DFT results

## Cu(111) (clean surface), O atom (bonded to C, and to Cu of the surface; one of 2 alike) of intact adsorbed W(CO)6, adsorbate coverage of 1.14 per nm²
PBEsol ΔSCF on r2SCAN+rVV10 geometries results
remark: its lab check passed, but had no case like this; at best metastable, as a reacted form is lower
binding energy Eb of the oxygen 1s level with respect to the Fermi energy after calibration to one experimental line: 531.82 eV

## W(110) (clean surface), O atom (in CO; bonded to C, and to W of the surface) of reacted tricarbonyl(1,3-cyclohexadiene)ruthenium (split into C8H8O2Ru (on W) and CO (on W)), adsorbate coverage of 0.88 per nm²
PBEsol ΔSCF on r2SCAN+rVV10 geometries results
remark: its lab check passed, but had no case like this; other products may be lower
binding energy Eb of the oxygen 1s level with respect to the Fermi energy after calibration to one experimental line: 531.16 eV

## dried amorphous SiO2, with strained, exposed Si and 1.4 free OH per nm², surface O atom (bonded to Si, and to Hf of the adsorbate; 0.8 Å below the adsorbate-free surface's top heavy atom) beside reacted HfCl4 (split into Cl3Hf (on O) and Cl (on Si)), coverage 0.69 per nm²
HSE06 ΔSCF on r2SCAN+rVV10 geometries results
remark: its lab check passed, but had no case like this; one small patch, and a learned potential made the glass; the surface is metastable, as it has a lower form; other products may be lower
binding energy Eb of the oxygen 1s level with respect to the vacuum level of the surface without adsorbates (calibrated to one measured line): 537.51 eV
O 1s BE shift from the substrate signal: -0.65 eV

## Mo(110)-(2×1)-O (θ = 1/2, 3-fold hollow sites), O atom (bonded to N, and to Mo of the surface) of intact adsorbed NO, adsorbate coverage of 0.89 per nm²
PBEsol ΔSCF on r2SCAN+rVV10 geometries results
remark: a bond of the surface opens
binding energy Eb of the oxygen 1s level with respect to the Fermi energy after calibration to one experimental line: 531.15 eV

## bare monoclinic HfO2(-111), O atom (bonded to Mo, and to Hf of the surface) of intact adsorbed MoO2Cl2, coverage 0.76 per nm²
PBEsol ΔSCF on r2SCAN+rVV10 geometries results
remark: its lab check passed, but had no case like this
binding energy Eb of the oxygen 1s level with respect to the vacuum level of the surface without adsorbates (calibrated to one measured line): 536.14 eV
O 1s BE shift from the substrate signal: 0.49 eV

## MgO(111) after surface hydroxylation, with 13.1 OH/nm² in bridging positions, surface O atom (bonded to H and 3 Mg, and to Mg of the adsorbate; 0.1 Å above the adsorbate-free surface's top heavy atom; one of 2 alike) beside the adsorbed product of the step O-H* + MgCp2 → O-Mg(C5H5)* + CpH, adsorbate coverage of 1.09 per nm²
r2SCAN ΔSCF on r2SCAN+rVV10 geometries results
remark: its lab check passed, but had no case like this; the product may have lower forms
binding energy Eb of the oxygen 1s level with respect to the vacuum level of the surface without adsorbates (calibrated to one measured line): 534.65 eV
O 1s BE shift from the substrate signal: 2.42 eV
initial-state contribution to the substrate-referenced oxygen 1s binding-energy shift: 1.75 eV
O 1s core-level shift from the substrate line (final-state part only): 0.67 eV

## OH-terminated amorphous Al2O3 (7.2 OH nm⁻²), O atom (bonded to 2 H, and to Al of the surface; donating an H bond to O) of intact adsorbed H2O, adsorbate coverage of 0.90 per nm²
r2SCAN ΔSCF on r2SCAN+rVV10 geometries results
remark: one small patch, and a learned potential made the glass; the surface is metastable, as it has a lower form
binding energy Eb of the oxygen 1s level with respect to the vacuum level of the surface without adsorbates (calibrated to one measured line): 538.23 eV
O 1s BE shift from the substrate signal: 2.20 eV
initial-state contribution to the substrate-referenced oxygen 1s binding-energy shift: 1.13 eV
O 1s core-level shift from the substrate line (final-state part only): 1.07 eV

## 0.25 ML O(hcp)/Ru(0001)-(2×2), surface O atom (bonded to 3 Ru, and to Ti of the adsorbate; 0.3 Å above the adsorbate-free surface's top heavy atom; one of 2 alike) beside the adsorbed product of the step Ti(NMe2)4 → Ti(NMe2)3* + NMe2*, adsorbate coverage of 0.99 per nm²
RPBE ΔSCF on r2SCAN+rVV10 geometries results
remark: its lab check passed, but had no case like this; the product may have lower forms
binding energy Eb of the oxygen 1s level with respect to the Fermi energy after calibration to one experimental line: 530.62 eV

## clean β-Si3N4(0001) surface, O atom (bonded to C, and to Si of the surface) of intact adsorbed CO, adsorbate coverage of 0.67 per nm²
HSE06 ΔSCF on r2SCAN+rVV10 geometries results
remark: its lab check passed, but had no case like this; the surface is metastable, as it has a lower form; less sure, as electrons probably drifted into a level that the hole pulls down
binding energy Eb of the oxygen 1s level with respect to the vacuum level of the surface without adsorbates (calibrated to one measured line): 538.60 eV

## Ir(111) (clean surface), O atom (in C4O4W; bonded to C; one of 4 alike) of the adsorbed product of the step W(CO)5* → W(CO)4* + CO* (earlier: W(CO)6 dissociates at its bond to CO), adsorbate coverage of 0.98 per nm²
r2SCAN ΔSCF on r2SCAN+rVV10 geometries results
remark: its lab check passed, but had no case like this; the product may have lower forms
binding energy Eb of the oxygen 1s level with respect to the Fermi energy after calibration to one experimental line: 531.75 eV

## hydroxyl-covered monoclinic ZrO2(-111) with a bridging OH density of 4.5 × 10¹⁴ cm⁻², O atom (in C6H18N3O3Zr; bonded to C and O) of the adsorbed product of the step O-Zr(NMe2)3* + O3 → O-Zr(NMe2)2(NMeCH2-OOOH)* (earlier: Zr(NMe2)4 binds at O-H and loses NMe2 as HNMe2), adsorbate coverage of 0.75 per nm²
HSE06 ΔSCF on r2SCAN+rVV10 geometries results
remark: its lab check passed, but had no case like this; the product may have lower forms; less sure, as electrons probably drifted into a level that the hole pulls down
binding energy Eb of the oxygen 1s level with respect to the vacuum level of the surface without adsorbates (calibrated to one measured line): 538.46 eV
O 1s BE shift from the substrate signal: 3.83 eV

## silicon (100) surface (2×1) whose dimers each carry one hydrogen atom and one NH2 group, with all the groups on the same side of the row, O atom (bonded to Mo; one of 2 alike) of intact adsorbed MoO2Cl2, adsorbate coverage of 0.85 per nm²
r2SCAN ΔSCF on r2SCAN+rVV10 geometries results
remark: its lab check passed, but had no case like this; at best metastable, as a reacted form is lower; less sure, as electrons probably drifted into a level that the hole pulls down
binding energy Eb of the oxygen 1s level with respect to the vacuum level of the surface without adsorbates (calibrated to one measured line): 534.77 eV

## clean a-InGaZnO4 slab, surface O atom (bonded to Ga and In, and to Al of the adsorbate; 0.3 Å below the adsorbate-free surface's top heavy atom) beside intact adsorbed AlCl3, adsorbate coverage of 0.86 per nm²
HSE06 ΔSCF on r2SCAN+rVV10 geometries results
remark: its lab check passed, but had no case like this; one small patch, and a learned potential made the glass
binding energy Eb of the oxygen 1s level with respect to the vacuum level of the surface without adsorbates (calibrated to one measured line): 536.57 eV
O 1s BE shift from the substrate signal: 0.53 eV